Calculated properties

compound & symmetry & system & method & remark & total magnetic moment per atom [μ_B/atom] \\
\hline
Bi2 Eu1 Nb2 O9 & No. 36 & - & PBE+U & - & 0.0 \\
La1 Na1 O6 Ru2 & No. 123 & - & DFT-LDA & - & 0.0 \\
Au4 K1 V6 & No. 70 & - & DFT (PBE) & - & 0.0 \\
C1 Gd3 In1 & No. 221 & - & DFT (PBE) & - & 4.2 \\
Mn1 O4 Rb1 V1 & No. 148 & - & r2SCAN meta-GGA & - & 0.0 \\
C1 N1 Ni8 & No. 123 & spins ferromagnetic & DFT (PBE) & doubtful & 0.2 \\
Ce1 Fe2 La1 Pb2 & No. 99 & - & DFT (PBEsol) & doubtful & 0.5 \\
Cd2 Eu1 Na1 & No. 123 & on the lattice of NaEuTl2 & DFT (PBEsol) & - & 1.8 \\